Simulation summary

According to r2SCAN+rVV10 shifted to the HSE06 gap, SrSnI4 in C2/m has a refractive index for 589 nm light polarised at an angle of 19° to the a-axis of 2.35, a 589 nm refractive index for polarization 11° off the c-axis of 2.40 and a RI at 589 nm (along b) of 2.44.
According to r2SCAN shifted to the HSE06 gap, Eu(OH)At in Pnma has a refractive index along the a axis at 589 nm of 2.12, a RI at 589 nm (along b) of 2.16 and a refractive index along the c axis at 589 nm of 2.10.
At the r2SCAN shifted to the HSE06 gap level, rubidium strontium neptunium oxide (Rb2SrNp2O7) in No. 139 shows a n_⊥c (λ = 589 nm) of 2.00 and a refractive index along the c axis at 589 nm of 1.99.
At the r2SCAN+rVV10 shifted to the HSE06 gap level, SeF in P1 shows a n(589 nm) at 42° from the b axis of 1.95, a 589 nm refractive index for polarization 47° off the c-axis of 2.18 and a refractive index along the a axis at 589 nm of 2.59.
At the r2SCAN shifted to the HSE06 gap level, zinc gold fluoride (ZnAuF5) in No. 2 shows a refractive index for 589 nm light polarised at an angle of 44° to the a-axis of 1.52, a 589 nm refractive index for polarization 45° off the c-axis of 1.79 and a refractive index at 589 nm for light polarized in a second direction, also 45° from c of 1.82.
According to r2SCAN shifted to the HSE06 gap+SOC, bismuth zinc fluoride (BiZnF5) in No. 15 has a refractive index along the c axis at 589 nm of 1.66, a RI at 589 nm (along b) of 1.66 and a refractive index along a* (λ = 589 nm) of 1.70.
At the r2SCAN+rVV10 shifted to the HSE06 gap level, C6H4Ag2N4 in No. 14 shows a 589 nm refractive index for polarization 19° off the c-axis of 1.92, a RI at 589 nm (along b) of 2.19 and a refractive index for 589 nm light polarised at an angle of 25° to the a-axis of 2.29.
At the r2SCAN+rVV10 shifted to the HSE06 gap level, MgCl2·H2O in Pnma shows a refractive index along the a axis at 589 nm of 1.66, a RI at 589 nm (along b) of 1.64 and a refractive index along the c axis at 589 nm of 1.65.
At the r2SCAN+rVV10 shifted to the HSE06 gap level, rubidium sodium silver phosphide (RbNaAgP) in No. 11 shows a refractive index for 589 nm light polarised at an angle of 37° to the a-axis of 2.79, a 589 nm refractive index for polarization 47° off the c-axis of 3.47 and a RI at 589 nm (along b) of 4.07.
According to r2SCAN shifted to the HSE06 gap, rubidium rhodium fluoride (RbRhF6) in No. 148 has a n_⊥c (λ = 589 nm) of 2.66 and a refractive index along the c axis at 589 nm of 2.50.
At the r2SCAN shifted to the HSE06 gap level, terbium dysprosium silver sulfide (TbDyAg2S4) in No. 35 shows a refractive index along the a axis at 589 nm of 2.81, a RI at 589 nm (along b) of 2.81 and a refractive index along the c axis at 589 nm of 2.73.
At the r2SCAN+rVV10 shifted to the HSE06 gap level, AgZnBr3 in C2/m shows a refractive index for 589 nm light polarised at an angle of 5° to the a-axis of 1.97, a RI at 589 nm (along b) of 2.03 and a refractive index at 589 nm nearly normal to the ab plane of 2.05.
At the r2SCAN+rVV10 shifted to the HSE06 gap level, C10H8N2O4S in P-1 shows a n(589 nm) at 36° from the b axis of 1.53, a refractive index for 589 nm light polarised at an angle of 13° to the a-axis of 2.03 and a 589 nm refractive index for polarization 37° off the c-axis of 2.21.
At the r2SCAN+rVV10 shifted to the HSE06 gap level, potassium thulium bismuth selenide (K3Tm2BiSe6) in No. 12 shows a refractive index along c* at a wavelength of 589 nm of 2.50, a RI at 589 nm (along b) of 2.74 and a refractive index along the a axis at 589 nm of 2.74.
At the r2SCAN+rVV10 shifted to the HSE06 gap level, potassium silver thorium sulfide (K2Ag2ThS4) in No. 12 shows a refractive index along c* at a wavelength of 589 nm of 2.34, a RI at 589 nm (along b) of 2.48 and a refractive index along the a axis at 589 nm of 2.52.
At the r2SCAN shifted to the HSE06 gap level, ordered RbK0.5Na0.5O in No. 72 shows a refractive index along the a axis at 589 nm of 1.81, a RI at 589 nm (along b) of 1.79 and a refractive index along the c axis at 589 nm of 1.77.